DFT results

Al₃In₄NAs₆ in #160, in the unit cell of Ga₄Al₃NAs₆ by HSE06 → computed band gap 0.00 eV
Mn₆Ge₂P in #189, ISPIN = 1 by r2SCAN → density of states within about 0.2 eV of the Fermi level 1.473 states/eV per atom, energy relative to the ferromagnetic start 934.3 meV per Mn atom
ordered GaAs₀.₇₅Sb₀.₂₅ in #215 by WC → bulk modulus 62 GPa
C₂₂H₁₄N₂ in #14, at p = 4 GPa by r²SCAN+D3(BJ) → mean electron mass 1.14 electron masses
ordered Al₀.₇₅Ga₀.₂₅ in #221 by MACE-MPA-0 (machine-learned potential) → longitudinal speed of sound in a polycrystal 5.278 km/s, transverse speed of sound in a polycrystal 2.331 km/s, elastic Debye temperature 306.2 K
ScRh₂Ga intermetallic in #63 by MACE-MPA-0 (machine-learned potential) (remark: without LO-TO splitting) → top optical phonon 224 cm⁻¹
TiSiSe in #129 by PET-OMAD-S (machine-learned potential) → lowest optical phonon at the zone centre (negative if imaginary) 131.4 cm⁻¹
γ-MgH₂ in #60, uniaxial strain ε = -1.6% along [010] by r2SCAN → hole mass (harmonic mean over directions) 1.114 m_e, energy relative to the unstrained cell 0.728 meV/atom, uniaxial stress, positive in tension -1.314 GPa
Mn2Co3Al in P-3m1 by PBEsol+DMFT → largest lasting moment of a d shell in the paramagnet 3.181 μB, largest instantaneous moment of a d shell 3.422 μB
titanium tantalum oxide (TiTaO₄) in #119, (001) in-plane biaxial strain of +0.8% by LAK → net moment 0.14 μB per atom
Cd₃SnSTe₃ in #156 by mBEEF → energy of formation -0.46 eV per atom
strontium lead oxide (Sr₃PbO₄) in #221 by PBEsol+U → hole mass (harmonic mean over directions) 0.161 m_e, shear modulus (Hill average) 54.20 GPa, Young's modulus (Hill average) 137.0 GPa, elastic constant C11 184.3 GPa, elastic constant C12 52.61 GPa
yttrium copper silver selenide (Y₂CuAgSe₄) in #6, (001) in-plane biaxial strain of -2.4% by r2SCAN → lattice constant a 6.441 Å, lattice constant b 4.050 Å, lattice constant c 7.365 Å, density 5.749 g/cm³, mean distance to the nearest neighbour 2.548 Å, shortest distance from Ag to its first shell of neighbours 2.549 Å
Al₂InBN₄ in #8 by LDA → computed smallest direct gap 2.281 eV
Cd4AgAl3 in P4/mmm by vdW-DF3-opt1 → density of states within about 0.2 eV of the Fermi level 0.371 states/eV per atom
W₃Ga intermetallic in #223 by PBEsol → density of states within about 0.2 eV of the Fermi level 0.381 states/eV per atom
Cd₂MgSSe₂ in #156 by r²SCAN0 → computed band gap 2.14 eV
Cu₂SiSe₃ in #14, (001) in-plane biaxial strain of -1.5% by r2SCAN → mean electron mass 0.17 electron masses
Cr in Im-3m, +0.5% biaxial strain in the (001) plane by PBEsol → density of states within about 0.2 eV of the Fermi level 0.699 states/eV per atom, mean Fermi velocity 5.241 10⁵ m/s, energy relative to the unstrained cell 0.692 meV/atom, mean in-plane stress, positive in tension 2.851 GPa
stannite CdCu₂GeTe₄ by GAM → energy of formation -0.12 eV per atom
zirconium sulfide (ZrS₂) in #186, (0001) in-plane biaxial strain of -1% by SCAN+rVV10 → volume 22.9 Å³ per atom
Ni₃Au₂Zn₃ intermetallic in #115, uniaxial strain ε = +0.75% along [001] by r2SCAN → volume 13.3 Å³ per atom
C₈H₈O₂Te₂ in #2, at p = 6 GPa by HISS+SOC → computed band gap 0.00 eV
TaNbSn4 in I422, +4.5% biaxial strain in the (110) plane, other dimensions held by r2SCAN → mean distance to the nearest neighbour 2.984 Å, shortest distance from Sn to its first shell of neighbours 2.969 Å, longest distance from Sn to its first shell of neighbours 3.777 Å
CoPt3 in P4/mmm by rSCAN → bulk modulus 249 GPa
ordered In₀.₅Ga₀.₅Te in #156 by LDA → volume 31.7 Å³ per atom
cadmium lead sulfide (CdPb₄S₅) in #139, uniaxial strain ε = +1% along [100] by PET-OMAD-S (machine-learned potential) → volume 24.8 Å³ per atom
Sb₂B₃N₅ in #119 by SCAN+rVV10 → volume 9.3 Å³ per atom
rubidium barium cadmium sulfide (Rb₂BaCd₂S₄) in #12 by r2SCAN (remark: doubtful) → hole mass (harmonic mean over directions) 1.374 m_e
C2H12B2N2 in P21/c, at 2 GPa by ωB97X → computed smallest direct gap 12.95 eV
Mn₃CoFe₆Ni₆ intermetallic in #107, uniaxial [001] strain of +3%, laterally clamped by MEAM (force field) → energy relative to the unstrained cell 7.091 meV/atom, uniaxial stress, positive in tension 6.387 GPa
SnTe2 in Pa-3 by PBEsol → volume 34.8 Å³ per atom